| Compound | Space group | Case | Method | Remark | Highest optical phonon frequency at Γ [cm⁻¹] |
|---|---|---|---|---|---|
| tetragonal CuAgHgSnS4 | I-4 | ε_biax = +2.25% in the (001) plane | LDA | without LO-TO splitting | 325 |